First-principles data

crystal, system, method, remark, stable charge with the Fermi level at the VBM of 4H-SiC [e], stable charge with the Fermi level at the CBM of 4H-SiC [e]
a Si vacancy near the interface of SiO2 on 4H-SiC(11-20), "6.8 Å into the 4H-SiC from interface 2, at a site bonded to 4 C", r2SCAN, one site in one model; shallow levels aren't counted; the defect moves or rebonds away from this site, 2, -3